Formula; Space group; Case; Functional; Remark; Result
VAlO₃; P2₁/m, #11; (100)-oriented surface, film thickness 9.8 Å; HSE06 hybrid DFT; not the ground state; maximum local spin moment 1.686 Bohr magnetons
MgZn₃S₄; P3m1, #156; neutral Zn vacancy (site 5 of 6), cell size N_atoms = 48; MS0; -; maximum local spin moment 0.271 Bohr magnetons
KRhF₆; R-3, #148; -; r2SCAN meta-GGA; -; maximum local spin moment 1.115 Bohr magnetons
Ca₃BSbO₃; P6₃/mmc, #194; O-site Cl, 1/18 substitution; r2SCAN meta-GGA; -; maximum local spin moment 0.030 Bohr magnetons
BaCuMnSe3; Cmcm; (110) surface, 3.8 Å film; r²SCAN+SOC; -; "maximum local spin moment 4.093 Bohr magnetons; maximum absolute local orbital moment 0.016 Bohr magnetons"
Mg₅ZnO₆; P4/mmm, #123; Zn-site Ag, 1/4 substitution; HLE17; -; maximum local spin moment 0.260 Bohr magnetons
NpSbTe; P4/nmm; neutral Np vacancy, 24-atom cell; HISS; -; maximum local spin moment 3.780 Bohr magnetons
Al5PAs2Sb2; R3m; neutral Al vacancy (site 4 of 5), 70-atom cell; DFT-LDA; -; maximum local spin moment 0.474 Bohr magnetons
MnZn2N3; Cmc21; (100) surface, 4.7 Å film; r²SCAN+rVV10; not the ground state; maximum local spin moment 1.727 Bohr magnetons
MnSn₄Te₅; I4, #79; -; r²SCAN+rVV10; not the ground state; maximum local spin moment 4.584 Bohr magnetons
Zr2TiGeO8; I-4; neutral Zr interstitial, 24-atom cell; AM05; doubtful: a missing or small moment may come from starting with too little spin, or none; maximum local spin moment 0.000 Bohr magnetons
CdMnBr₄; R-3m, #166; -; BEEF-vdW; -; maximum local spin moment 4.488 Bohr magnetons